Computed values

## Nb3SeO8 [C2/m]
HSE06+D3(BJ) results
near-Fermi-level density of states (DOS, window half-width ≈ 0.4 eV): 0.322 states/eV per atom

## Nb₆CN₅ [Amm2, No. 38]
N12 results
near-Fermi-level density of states (DOS, window half-width ≈ 0.4 eV): 0.127 states/eV per atom

## WNbGeSi₃ [P4/mmm, No. 123]
MS2 results
near-Fermi-level density of states (DOS, window half-width ≈ 0.4 eV): 0.246 states/eV per atom

## La2Ru4SiGe3N2 [Amm2]
r²SCAN results
near-Fermi-level density of states (DOS, window half-width ≈ 0.4 eV): 0.436 states/eV per atom
max. Γ phonon freq. (computed cell): 874.4 cm^-1